Relaxed structures from a DFT study of interstitial Ni in YAl3N4 (Cm)

They can include metastable forms and reference structures, such as a clean host or a free molecule. Learned potentials proposed many of the starting structures, and made any amorphous part.

A periodic cell (Al54N72NiY18, charge -1, atomic moments summing to 0.5 μB), relaxed in r2SCAN with forces of up to 0.13 eV/Å left:
145
Lattice="-6.4205 -3.2708 -10.0826 -5.9223 -11.4476 0.0128 -11.8446 6.5415 0.0256" pbc="T T T"
Y -6.489 -3.355 -10.05
Y -12.248 -8.196 -10.044
Y -18.183 -6.492 -10.038
Y -18.358 -3.17 -9.993
Y -18.456 -0.091 -9.893
N -10.044 -8.172 -8.877
N -9.927 -4.881 -8.903
N -12.299 -9.925 -8.762
N -12.417 -6.497 -8.785
N -12.207 -3.159 -8.756
N -12.13 -13.146 -8.72
N -18.073 -8.159 -8.723
N -18.051 -4.842 -8.694
N -17.545 -1.653 -8.717
N -12.081 0.023 -8.741
N -17.819 1.588 -8.727
N -15.44 -9.811 -8.607
N -15.492 -6.548 -8.6
N -15.252 -3.363 -8.594
N -9.453 -1.645 -8.608
N -15.153 0.036 -8.595
N -21.24 -8.144 -8.545
N -21.319 -4.877 -8.528
Al -10.497 -3.274 -8.07
Al -16.125 1.622 -8.061
Al -10.591 -9.809 -8.038
Al -16.389 -8.185 -7.962
Al -10.711 -6.448 -8.044
Al -15.912 -1.651 -8.049
Al -10.414 -0.011 -7.99
Ni -8.612 -7.47 -7.921
Al -22.279 -6.532 -7.944
Al -16.35 -4.896 -7.941
Al -13.718 -9.834 -7.623
Al -19.506 -8.151 -7.579
Al -13.774 -6.538 -7.616
Al -19.507 -4.907 -7.569
Al -13.591 -3.312 -7.605
Al -7.697 -1.664 -7.623
Al -13.489 0.03 -7.577
Al -6.844 -4.92 -7.192
Al -18.499 -1.802 -7.194
N -13.564 -11.482 -6.623
N -13.612 -8.194 -6.633
N -7.328 -6.628 -6.614
N -19.386 -6.538 -6.604
N -13.55 -4.902 -6.6
N -7.473 -3.276 -6.595
N -13.549 -1.633 -6.64
N -13.503 1.655 -6.605
N -19.188 -3.396 -6.481
N -11.099 -9.787 -6.152
N -16.954 -8.206 -6.085
N -11.169 -6.519 -6.121
N -11.038 -3.28 -6.143
N -5.06 -1.577 -6.097
N -11.05 -0.013 -6.111
N -17.023 1.644 -6.085
N -16.823 -4.99 -6.033
N -16.948 -1.722 -5.999
Al -11.943 -11.414 -5.607
Al -11.988 -8.162 -5.622
Al -17.798 -6.564 -5.555
Al -11.947 -4.897 -5.585
Al -11.914 -1.653 -5.6
Al -11.915 1.633 -5.554
Al -5.937 -3.139 -5.476
Y -9.125 -6.54 -5.256
Al -17.716 -3.458 -5.346
Al -17.733 -0.057 -5.343
Y -9.094 -9.729 -5.205
Y -9.084 -3.267 -5.079
Y -15.053 -8.173 -4.973
Y -20.885 -6.471 -4.998
Y -14.974 -1.689 -4.972
Y -9.125 0.002 -5.008
Y -15.035 1.647 -5.036
Y -14.935 -4.942 -4.917
N -8.999 -8.122 -3.793
N -8.978 -4.95 -3.775
N -8.995 -11.306 -3.747
N -9.001 -1.653 -3.69
N -14.927 -0.006 -3.71
N -14.916 3.292 -3.737
N -12.275 -8.176 -3.564
N -14.943 -6.58 -3.57
N -12.267 -4.905 -3.551
N -14.911 -3.287 -3.587
N -6.336 -3.255 -3.576
N -12.26 -1.646 -3.576
N -6.368 0.034 -3.615
N -9.051 1.634 -3.644
N -6.288 -6.563 -3.498
N -18.182 -6.518 -3.543
N -12.262 1.636 -3.548
N -18.123 -3.285 -3.442
Al -7.327 -8.174 -2.957
Al -7.323 -11.413 -2.927
Al -13.209 -6.559 -2.892
Al -7.293 -4.917 -2.944
Al -13.186 -3.272 -2.878
Al -7.287 -1.622 -2.933
Al -13.217 -0.003 -2.928
Al -7.324 1.643 -2.945
Al -13.223 3.295 -2.929
Al -4.579 0.063 -2.667
Al -10.459 -8.155 -2.629
Al -10.443 -4.921 -2.619
Al -4.551 -3.251 -2.628
Al -10.474 -1.646 -2.562
Al -16.439 -6.554 -2.476
Al -16.377 -3.276 -2.47
Al -16.349 0.001 -2.517
Al -10.515 1.633 -2.503
N -4.486 -1.585 -1.76
N -4.433 -4.873 -1.691
N -10.386 -9.782 -1.614
N -10.342 -6.535 -1.614
N -10.317 -3.3 -1.615
N -16.279 -4.902 -1.481
N -16.254 -1.628 -1.519
N -10.413 -0.035 -1.538
N -10.464 3.264 -1.477
N -7.901 -8.185 -1.119
N -7.819 -4.917 -1.092
N -7.837 -1.631 -1.093
N -13.82 -0.017 -1.115
N -1.969 0.021 -1.112
N -7.919 1.631 -1.091
N -13.837 3.343 -1.142
N -13.77 -6.546 -1.035
N -13.728 -3.267 -1.012
Al -8.776 -9.817 -0.584
Al -8.724 -6.53 -0.576
Al -2.824 -4.87 -0.585
Al -8.684 -3.279 -0.566
Al -2.918 -1.612 -0.648
Al -8.752 -0.037 -0.555
Al -8.777 3.277 -0.561
Al -14.63 -4.893 -0.507
Al -14.642 -1.623 -0.514
Y -5.983 -8.26 -0.02
Y -11.819 -6.52 0.022
Y -5.853 -1.566 0
Y -5.984 1.698 -0.025

A periodic cell (Al54N72NiY18, charge -2), relaxed in r2SCAN with forces of up to 0.11 eV/Å left:
145
Lattice="-6.4205 -3.2708 -10.0826 -5.9223 -11.4476 0.0128 -11.8446 6.5415 0.0256" pbc="T T T"
Ni -21.202 -6.527 -9.231
N -12.122 -6.607 -8.783
N -12.152 -3.291 -8.811
N -18.092 -1.61 -8.777
N -12.156 0.038 -8.798
N -12.117 -9.919 -8.706
N -18.102 -8.163 -8.686
N -18.119 -4.903 -8.7
N -9.479 -4.929 -8.651
N -18.086 1.719 -8.71
N -12.29 -13.093 -8.609
N -15.392 -9.812 -8.616
N -9.481 -8.264 -8.638
N -15.408 -6.547 -8.601
N -15.433 -3.257 -8.615
N -9.523 -1.637 -8.623
N -15.434 0.083 -8.587
Al -16.384 -8.171 -7.987
Al -10.415 -6.601 -8.031
Al -16.405 -4.913 -8
Al -10.455 -3.29 -8.045
Al -16.397 -1.602 -8.021
Al -10.454 0.024 -8.031
Al -10.477 -9.901 -7.816
Al -16.454 1.708 -7.825
N -21.433 -8.09 -7.717
Al -13.624 -6.573 -7.686
N -21.427 -5.033 -7.733
Al -13.637 -3.277 -7.699
Al -13.626 0.038 -7.667
Al -13.629 -9.852 -7.62
Al -7.737 -4.878 -7.626
Al -19.561 -1.65 -7.631
Al -7.832 -1.632 -7.558
Al -10.779 -13.098 -7.536
Al -19.536 -8.134 -7.468
Al -19.54 -4.952 -7.461
N -13.474 -4.926 -6.753
N -13.496 -1.633 -6.756
N -13.477 -8.175 -6.679
N -7.639 -6.553 -6.688
N -7.71 -3.294 -6.559
N -19.379 -3.228 -6.62
N -13.435 1.594 -6.616
N -13.594 -11.412 -6.536
N -19.271 -6.549 -6.482
N -10.973 -6.569 -6.171
N -11.05 -3.281 -6.213
N -16.955 -1.599 -6.156
N -11 -0.001 -6.194
N -16.871 -8.203 -6.104
N -16.904 -4.892 -6.123
N -11.076 -9.79 -5.972
N -17.096 1.613 -5.998
N -5.384 -1.639 -5.78
Al -11.878 -4.947 -5.727
Al -11.899 -1.616 -5.736
Al -11.897 -8.159 -5.589
Al -6.049 -6.561 -5.61
Al -17.797 -3.254 -5.629
Al -11.869 1.626 -5.615
Al -17.737 -6.557 -5.523
Al -12.011 -11.394 -5.419
Al -6.132 -3.311 -5.437
Y -14.999 -1.538 -5.166
Y -14.951 -8.255 -5.059
Y -20.987 -6.513 -5.129
Y -14.96 -4.966 -5.147
Y -15.056 1.748 -5.149
Y -9.038 -9.847 -5.04
Y -9.075 -6.556 -5.016
Y -9.221 -3.284 -4.986
Y -9.179 -0.025 -4.968
N -14.846 -3.245 -3.949
N -14.847 -6.595 -3.761
N -14.86 0.103 -3.805
N -8.923 -11.493 -3.688
N -8.93 -8.2 -3.674
N -12.144 -4.951 -3.737
N -8.964 -4.919 -3.658
N -18.174 -3.279 -3.663
N -12.135 -1.588 -3.749
N -14.886 3.318 -3.719
N -18.095 -6.584 -3.557
N -6.345 -6.53 -3.61
N -8.958 -1.663 -3.635
N -8.957 1.619 -3.639
N -12.163 1.651 -3.588
N -12.197 -8.18 -3.544
N -6.326 -3.293 -3.445
N -6.314 0.03 -3.432
Al -13.049 -3.26 -3.313
Al -13.157 0.041 -3.057
Al -13.151 -6.557 -3.009
Al -13.181 3.272 -2.98
Al -7.211 -8.185 -2.938
Al -19.045 -4.941 -2.934
Al -7.276 -4.911 -2.9
Al -16.399 -3.267 -2.857
Al -7.273 -1.64 -2.886
Al -7.27 1.647 -2.889
Al -16.351 -6.571 -2.668
Al -16.377 0.045 -2.719
Al -10.408 -8.198 -2.573
Al -10.44 -4.923 -2.558
Al -4.494 -3.262 -2.595
Al -4.474 -0.006 -2.579
Al -10.447 1.652 -2.55
Al -10.45 -1.647 -2.542
N -16.27 -4.875 -1.899
N -16.286 -1.64 -1.921
N -10.217 -9.821 -1.581
N -10.292 -6.568 -1.576
N -4.397 -4.928 -1.644
N -13.527 -3.26 -1.598
N -4.337 -1.631 -1.594
N -10.347 0.002 -1.568
N -10.316 3.304 -1.59
N -10.371 -3.291 -1.542
N -13.749 -6.481 -1.168
N -13.749 -0.045 -1.215
N -1.747 -0.014 -1.064
N -13.73 3.233 -1.097
N -7.671 -8.186 -1.036
N -7.819 -4.915 -1.038
Al -14.598 -4.708 -1.018
Al -14.601 -1.806 -1.047
N -7.852 -1.633 -1.03
N -7.831 1.678 -1.03
Al -2.721 -1.63 -0.58
Al -14.621 1.578 -0.618
Al -8.709 3.343 -0.569
Al -8.594 -9.822 -0.543
Al -8.66 -6.578 -0.538
Al -8.743 -3.286 -0.527
Al -8.725 0.016 -0.532
Y -5.613 -8.272 -0.003
Y -11.85 -6.48 -0.011
Y -5.858 -5.008 0.005
Y -17.476 -4.827 0.016
Y -12.015 -3.263 0.026
Y -5.874 -1.683 -0.03
Y -11.898 -0.018 0.01
Y -5.842 1.647 -0.034
Y -11.818 3.337 0.015

A periodic cell (Al27N36NiY9, charge -2), relaxed in r2SCAN with forces of up to 0.21 eV/Å left:
73
Lattice="0 -9.8123 0 9.1326 0 5.0285 -8.6343 -4.9061 5.0669" pbc="T T T"
N 0.188 -4.83 1.15
N 0.193 -8.258 1.153
N 0.177 -1.642 1.241
Al 1.909 -8.252 1.892
Al 1.907 -4.833 1.891
Al 1.89 -1.637 1.985
Al -1.316 -8.231 2.249
Al -1.316 -4.858 2.251
Al -1.312 -1.639 2.357
N -1.23 -6.545 3.032
N -1.193 -9.813 3.343
N -1.195 -3.277 3.344
N 4.682 -1.635 3.445
N 4.609 -8.147 3.462
N 4.607 -4.933 3.463
N 1.343 -8.265 3.665
N 1.338 -4.819 3.662
Al 0.441 -6.544 3.944
N 1.289 -1.636 3.868
N -4.486 -9.843 3.961
N 7.035 -9.733 4.04
N -4.411 -6.543 4.023
N 7.155 -6.541 3.978
N 7.029 -3.349 4.042
N -4.489 -3.242 3.961
Al 0.438 -9.789 4.277
Al 0.434 -3.298 4.282
Al -5.418 -11.448 4.457
Al -5.315 -8.183 4.542
Al 6.22 -8.14 4.512
Al -5.315 -4.904 4.542
Al 6.218 -4.944 4.514
Al 6.271 -1.636 4.489
Y -2.332 -6.539 5.03
Y 3.181 -1.642 5.021
Y -2.589 -9.805 5.057
Y 3.06 -8.111 5.072
Y 3.053 -4.984 5.071
Y -2.591 -3.275 5.058
Ni 0.271 -6.539 6.113
N 3.387 -9.802 6.338
N 3.385 -3.294 6.338
N -5.793 -11.449 6.421
N -2.564 -11.445 6.422
N -2.579 -8.174 6.419
N -2.583 -4.907 6.419
N 6.025 -8.204 6.48
N -5.723 -8.149 6.482
N 3.495 -6.547 6.47
N -5.722 -4.937 6.481
N 6.027 -4.885 6.483
N 6.028 -1.638 6.491
N 0.127 -9.814 6.621
N 0.126 -3.269 6.615
Al 5.092 -9.808 7.102
Al 5.091 -3.281 7.102
Al -0.864 -11.447 7.189
Al 5.202 -6.543 7.172
Al -0.935 -8.213 7.3
Al -0.938 -4.869 7.298
Al -4.089 -11.446 7.504
Al 1.97 -9.813 7.524
Al -4.044 -8.177 7.539
Al -4.047 -4.905 7.538
Al 1.97 -3.276 7.526
Al 2.16 -6.544 7.757
N 0.178 -6.548 7.9
N 2.105 -11.45 8.471
N 2.271 -8.26 8.567
N 2.269 -4.829 8.569
Y 0.497 -8.102 9.859
Y 0.497 -4.987 9.865
Y 0.522 -11.451 10.019

A periodic cell (Al27N36NiY9, charge -2), relaxed in r2SCAN with forces of up to 0.21 eV/Å left:
73
Lattice="0 -9.8123 0 9.1326 0 5.0285 -8.6343 -4.9061 5.0669" pbc="T T T"
N -0.048 -8.279 1.305
N -0.061 -4.857 1.288
N 0.086 -1.668 1.412
Al 1.665 -4.924 2.027
Al 1.657 -8.217 2.097
Ni 3.714 -7.133 2.142
Al 1.8 -1.672 2.126
Al -1.432 -8.222 2.496
Al -1.437 -4.899 2.494
Al -1.413 -1.667 2.503
N 4.897 -8.145 3.414
N -1.266 -6.555 3.436
N -1.342 -9.85 3.5
N 4.959 -4.801 3.51
N -1.313 -3.291 3.501
N 4.674 -1.605 3.453
N -4.709 -9.819 3.95
N 1.117 -8.207 3.924
N -4.681 -6.564 3.944
N 1.221 -4.949 3.876
N -4.696 -3.311 3.951
N 1.227 -1.659 3.989
N 7.103 -6.512 4.203
Al 0.341 -3.341 4.45
Al 0.304 -9.806 4.476
Al -5.533 -8.202 4.463
Al 0.331 -6.563 4.454
Al -5.545 -4.924 4.47
Al 6.302 -1.614 4.484
Al 6.377 -8.232 4.644
Al 6.422 -4.782 4.705
Al -5.169 -11.475 4.838
Y 3.159 -8.177 4.834
Y 3.232 -4.965 4.846
Y -8.592 -8.14 5.042
Y -2.756 -6.536 5.025
Y -8.502 -11.478 5.057
Y 3.167 -11.476 5.082
Y -2.772 -9.912 5.214
Y -2.732 -12.971 5.253
N -6.456 -11.448 6.235
N 3.39 -9.762 6.298
N 3.321 -6.573 6.266
N 3.38 -3.386 6.302
N 0.25 -9.606 6.411
N -2.57 -8.146 6.401
N -2.578 -4.938 6.41
N 0.226 -3.493 6.384
N -1.845 -11.406 6.469
N 0.086 -6.542 6.501
N -5.9 -4.98 6.512
N 5.977 -1.653 6.513
N -5.865 -8.222 6.557
N 5.971 -8.208 6.577
N 5.973 -4.898 6.599
Al -0.157 -11.449 7.026
Al -0.843 -8.16 7.114
Al 4.992 -6.565 7.106
Al -0.858 -4.927 7.118
Al 5.02 -9.821 7.156
Al 5.011 -3.299 7.172
Al 1.912 -9.721 7.392
Al 1.873 -6.557 7.423
Al 1.891 -3.407 7.382
Al -4.013 -8.159 7.543
Al -4.066 -4.886 7.494
Al -2.902 -11.339 7.923
N 1.495 -11.472 7.999
N 2.021 -8.16 8.453
N 2 -4.958 8.458
N -1.374 -8.095 9.038
N -1.417 -4.916 9.037
Y 0.513 -4.991 10.084

A periodic cell (Al27N36NiY9, charge -2), relaxed in r2SCAN with forces of up to 0.31 eV/Å left:
73
Lattice="0 -9.8123 0 9.1326 0 5.0285 -8.6343 -4.9061 5.0669" pbc="T T T"
Y 0.26 -6.542 0.163
N -0.089 -8.289 1.359
N -0.09 -4.79 1.361
N 0.054 -1.636 1.386
N 2.725 -3.247 1.54
N 2.728 -0.019 1.542
Ni 2.685 -6.537 1.628
Al 1.751 -1.632 2.136
Al 1.521 -8.307 2.263
Al 1.518 -4.776 2.266
Al -1.437 -11.447 2.494
Al -1.491 -8.207 2.509
Al -1.493 -4.875 2.508
N -1.312 -6.541 3.448
N 4.681 -1.638 3.433
N -1.37 -9.838 3.516
N 4.866 -8.17 3.455
N 4.866 -4.919 3.453
N -1.374 -3.245 3.515
N -4.704 -9.706 3.743
N -4.705 -3.381 3.74
N -4.678 -6.541 3.931
N 1.146 -11.45 4.011
N 1.053 -8.257 4.102
N 7.371 -6.544 4.071
N 1.05 -4.823 4.102
Al -5.412 -11.451 4.185
Al -5.561 -8.168 4.414
Al -5.563 -4.918 4.413
Al 6.418 -8.166 4.537
Al 0.275 -6.541 4.502
Al 6.418 -4.923 4.534
Al 6.293 -1.635 4.457
Al 0.233 -9.855 4.601
Al 0.228 -3.229 4.605
Y 3.148 -8.128 4.84
Y 3.147 -4.963 4.838
Y 3.123 -11.446 4.998
Y -2.904 -12.982 5.13
Y -2.901 -9.92 5.13
Y -2.777 -6.55 5.072
N -4.481 -11.456 5.821
N 3.329 -9.738 6.223
N 3.329 -3.352 6.221
N 3.281 -6.544 6.282
N -2.099 -11.452 6.444
N -2.606 -8.199 6.391
N -2.606 -4.894 6.388
N 5.959 -1.637 6.449
N 5.976 -8.15 6.484
N 0.024 -6.544 6.535
N 5.975 -4.936 6.482
N 0.173 -9.76 6.594
N 0.176 -3.329 6.598
Al 5.018 -9.752 7.004
Al 5.018 -3.336 7.001
Al -0.897 -8.199 7.147
Al 4.978 -6.542 7.071
Al -0.898 -4.889 7.145
Al -0.551 -11.452 7.292
Al 1.924 -9.751 7.438
Al 1.823 -6.546 7.428
Al 1.927 -3.337 7.44
Al -4.058 -8.199 7.532
Al -4.055 -4.889 7.533
Al -3.555 -11.452 7.557
N 1.996 -11.448 8.337
N 1.977 -8.146 8.453
N 1.977 -4.945 8.453
N -1.434 -8.153 9.02
N -1.431 -4.932 9.019
Y 0.483 -8.135 10.072
Y 0.485 -4.945 10.075

A periodic cell (Al27N36NiY9), relaxed in HSE06 with forces of up to 0.11 eV/Å left:
73
Lattice="0 -9.8123 0 9.1326 0 5.0285 -8.6343 -4.9061 5.0669" pbc="T T T"
Y -0.06 -0.04 0.037
Y -0.081 -6.505 0.071
Y -0.151 -3.305 0.143
N 0.199 -8.192 1.34
N 0.524 -4.932 1.348
N 0.403 -1.65 1.335
Al 2.228 -4.899 2.012
Al 2.127 -1.611 1.995
Al 1.919 -8.168 2.075
Ni -2.234 -4.092 2.213
Al -1.235 -8.201 2.504
Al -0.301 -5.037 2.941
Al -0.427 -1.634 2.916
N 4.625 -4.882 3.246
N 4.626 -1.577 3.276
N 4.769 -8.151 3.37
N -1.057 -9.809 3.516
N -0.937 -3.324 3.522
N -0.94 -6.668 3.571
N -4.757 -13.002 3.889
N -4.674 -9.774 3.937
N -4.668 -6.479 3.925
N 1.239 -11.42 3.975
N 1.44 -8.207 4.001
N 1.307 -4.955 4.022
Al 6.213 -4.847 4.343
Al 6.332 -8.138 4.425
Al 6.188 -1.585 4.4
Al -5.583 -11.398 4.478
Al -5.558 -8.127 4.461
Al -5.56 -4.841 4.456
Al 0.496 -9.706 4.647
Al 0.561 -6.678 4.71
Al 0.578 -3.281 4.761
Y -2.728 -3.229 4.848
Y -2.667 -6.467 4.905
Y 3.268 -11.319 5.044
Y -2.705 -9.766 4.975
Y 3.342 -8.128 5.04
Y 3.328 -4.888 5.071
N 5.512 -11.355 6.19
N 5.553 -4.823 6.188
N -2.531 -11.439 6.262
N -2.515 -8.095 6.275
N -2.544 -4.829 6.259
N 3.033 -3.193 6.294
N 3.187 -9.694 6.422
N 3.215 -6.536 6.407
N -5.699 -11.494 6.49
N -5.651 -8.136 6.456
N 6.015 -8.119 6.524
N -5.736 -4.839 6.476
N 0.063 -13.048 6.617
N 0.076 -9.756 6.568
N 0.104 -6.517 6.598
Al 4.77 -3.11 7.03
Al -0.896 -11.403 7.132
Al 4.943 -9.772 7.083
Al 4.964 -6.468 7.09
Al -0.906 -4.87 7.136
Al -0.89 -8.119 7.154
Al -3.974 -11.469 7.414
Al -3.965 -8.114 7.403
Al -3.993 -4.84 7.408
Al 1.767 -13.033 7.586
Al 1.787 -9.74 7.584
Al 1.816 -6.519 7.588
N 1.927 -4.862 8.547
N 1.893 -11.391 8.563
N 1.878 -8.127 8.622
N -1.466 -14.696 8.986
N -1.475 -11.375 8.978
N -1.522 -8.12 8.968

A periodic cell (Al27N36NiY9, charge -1, net moment 1 μB), relaxed in HSE06 with forces of up to 0.11 eV/Å left:
73
Lattice="0 -9.8123 0 9.1326 0 5.0285 -8.6343 -4.9061 5.0669" pbc="T T T"
Y 0.033 -3.284 0.041
N 0.157 -4.97 1.347
N 0.156 -1.597 1.348
N 0.005 -8.189 1.429
N 2.76 -9.732 2.127
N 2.761 -6.643 2.13
Al 1.811 -4.959 2.208
Al 1.811 -1.604 2.208
Al 1.594 -8.187 2.383
Al -1.356 -4.947 2.448
Al -1.357 -1.623 2.449
Al -1.425 -8.191 2.54
Al 4.633 -9.783 2.58
Al 4.634 -6.601 2.58
N -1.277 -3.285 3.396
N -1.339 -9.861 3.511
N -1.337 -6.521 3.51
N 4.811 -4.905 3.468
N 4.811 -1.667 3.469
N 4.922 -8.192 3.57
N -4.529 -3.279 3.729
N -4.708 -9.816 3.843
N -4.707 -6.555 3.844
Al -5.557 -11.506 3.93
Al -5.558 -4.869 3.927
N 1.183 -11.476 4.041
N 1.183 -4.898 4.041
N 1.029 -8.188 4.165
Al -5.589 -8.187 4.38
Al 6.409 -4.935 4.467
Al 0.306 -3.281 4.476
Al 6.409 -1.63 4.467
Al 0.256 -9.851 4.567
Al 6.477 -8.189 4.553
Al 0.257 -6.524 4.567
Y 3.154 -8.188 4.838
Y 3.207 -4.953 4.954
Y 3.205 -1.614 4.954
Y -2.72 -13.098 5.087
Y -8.406 -11.523 5.064
Y -2.86 -9.864 5.087
Y -2.857 -6.519 5.086
Y -8.405 -4.857 5.066
Ni -5.531 -13.098 5.677
N 3.333 -9.762 6.274
N 3.334 -6.618 6.276
N 3.378 -3.284 6.267
N -2.585 -11.466 6.442
N -2.609 -8.192 6.364
N -2.586 -4.918 6.443
N 6.042 -4.948 6.439
N -0.013 -3.283 6.447
N 6.042 -1.618 6.439
N 0.009 -9.814 6.526
N 6.042 -8.189 6.527
N 0.009 -6.564 6.525
N -5.835 -8.188 6.578
Al 5.142 -3.283 6.942
Al 5.047 -9.777 7.021
Al 5.048 -6.601 7.022
Al -0.916 -8.189 7.138
Al -0.872 -11.453 7.179
Al -0.872 -4.924 7.18
Al 1.762 -3.285 7.249
Al 1.796 -9.773 7.344
Al 1.795 -6.61 7.344
Al -4.013 -8.192 7.557
N 1.901 -11.452 8.168
N 1.899 -4.93 8.168
N 1.926 -8.191 8.428
N -1.366 -8.188 9.023
N -1.269 -11.454 9.071
N -1.268 -4.922 9.072

A periodic cell (Al27N36NiY9, charge -2), relaxed in HSE06:
73
Lattice="0 -9.8123 0 9.1326 0 5.0285 -8.6343 -4.9061 5.0669" pbc="T T T"
N 0.19 -4.962 1.356
N 0.19 -1.625 1.357
N 0.01 -8.207 1.462
N 2.759 -3.291 2.297
N 2.743 -6.635 2.409
Al 1.738 -4.94 2.392
Al 1.731 -1.648 2.4
N 2.74 -9.775 2.476
Al -1.466 -8.194 2.545
Al 1.518 -8.219 2.532
Al -1.343 -4.934 2.465
Al -1.342 -1.641 2.469
Al 4.669 -9.789 2.64
Al 4.678 -6.603 2.634
Al 4.656 -3.288 2.639
N -4.45 -3.259 3.438
N -1.316 -3.29 3.427
N -1.418 -9.854 3.522
Al -5.466 -8.169 3.467
N -1.416 -6.532 3.517
N 4.955 -4.945 3.519
N 4.959 -1.636 3.523
N 4.98 -8.193 3.597
N -4.682 -9.833 3.684
N -4.676 -6.51 3.69
Al -5.516 -11.6 3.904
Al -5.522 -4.729 3.931
N 1.009 -11.452 4.168
N 1.022 -4.943 4.162
N 0.938 -8.193 4.279
Al 6.531 -4.953 4.47
Al 6.533 -1.617 4.472
Al 0.147 -9.85 4.633
Al 6.537 -8.191 4.556
Al 0.149 -6.538 4.627
Al 0.216 -3.292 4.563
Y 3.147 -8.188 4.787
Y 3.174 -4.958 4.8
Y 3.164 -1.599 4.787
Y -2.873 -13.1 5.025
Y -8.319 -11.537 5.079
Y -2.956 -9.85 5.103
Y -8.436 -8.198 5.069
Y -2.95 -6.537 5.103
Y -8.316 -4.865 5.073
Ni -5.661 -13.02 5.898
N 3.359 -3.277 6.085
N 3.35 -9.79 6.214
N 3.353 -6.591 6.221
N -2.615 -11.488 6.415
N -2.644 -8.196 6.404
N -2.625 -4.9 6.419
N 6.133 -4.934 6.368
N 6.137 -1.622 6.369
N 6.042 -8.186 6.49
N -0.036 -3.286 6.494
N -0.058 -9.836 6.558
N -0.062 -6.543 6.553
Al 5.165 -3.275 6.732
Al 5.119 -9.872 6.89
Al 5.12 -6.492 6.896
Al -0.9 -11.485 7.179
Al 1.753 -9.844 7.243
Al -0.927 -8.19 7.161
Al 1.752 -6.52 7.242
Al -0.906 -4.895 7.179
Al 1.788 -3.278 7.175
N 1.927 -11.471 8.139
N 1.93 -4.892 8.133
N 1.886 -8.181 8.222
N -1.184 -11.483 9.079
N -1.24 -8.191 9.055
N -1.185 -4.898 9.077

A periodic cell (Al27N36NiY9, charge +4), relaxed in DD-RSH-CAM with forces of up to 0.17 eV/Å left:
73
Lattice="0 -9.8123 0 9.1326 0 5.0285 -8.6343 -4.9061 5.0669" pbc="T T T"
Y 0.013 -9.781 0.012
Y 0.012 -3.305 0.012
N 0.159 -1.637 1.299
N 0.259 -8.1 1.429
N 0.259 -4.987 1.431
Al 2.119 -8.302 1.868
Al 2.12 -4.785 1.867
Al 1.873 -1.637 2.044
Al -1.393 -8.252 2.434
Al -1.394 -4.836 2.435
Al -1.352 -1.638 2.405
Ni 0.679 -6.544 2.578
N -1.219 -9.829 3.413
N 4.68 -8.199 3.417
N 4.68 -4.891 3.416
N -1.218 -3.258 3.414
N 4.748 -1.639 3.437
N -1.112 -6.544 3.476
N -4.636 -9.81 3.925
N 1.17 -8.093 3.921
N -4.641 -6.542 3.873
N 1.169 -4.99 3.922
N -4.636 -3.273 3.925
N 1.308 -1.635 3.921
Al -5.506 -11.448 4.32
Al -5.508 -8.166 4.383
Al 6.304 -8.183 4.439
Al -5.507 -4.918 4.383
Al 6.305 -4.903 4.438
Al 0.333 -9.897 4.474
Al 0.333 -3.186 4.476
Al 6.342 -1.636 4.469
Al 0.287 -6.542 4.858
Y -2.727 -9.814 5.041
Y 3.167 -8.183 4.992
Y -2.761 -6.545 5.018
Y 3.168 -4.902 4.991
Y -2.728 -3.275 5.04
Y 3.249 -1.636 5.03
N 3.357 -9.779 6.341
N 3.32 -6.543 6.311
N 3.357 -3.307 6.339
N -2.565 -11.451 6.368
N -2.532 -8.156 6.36
N -2.532 -4.933 6.36
N 0.108 -9.806 6.467
N 6.052 -8.166 6.489
N -5.731 -8.108 6.46
N -5.731 -4.978 6.46
N 6.053 -4.919 6.489
N 0.106 -3.28 6.467
N 6.022 -1.636 6.48
N -5.807 -11.449 6.559
N 0.106 -6.543 6.665
Al -0.869 -11.449 7.101
Al 5.059 -9.813 7.09
Al 5.039 -6.542 7.057
Al 5.059 -3.27 7.089
Al -0.876 -8.205 7.177
Al -0.876 -4.88 7.177
Al -3.974 -11.451 7.536
Al 1.882 -9.8 7.456
Al -3.96 -8.142 7.513
Al 1.92 -6.544 7.547
Al -3.96 -4.947 7.513
Al 1.882 -3.288 7.455
N 1.981 -11.451 8.431
N 1.978 -8.191 8.492
N 1.978 -4.897 8.491
N -1.408 -14.694 9.028
N -1.452 -11.448 8.975
N -1.408 -8.202 9.028
Y 0.475 -11.449 9.976
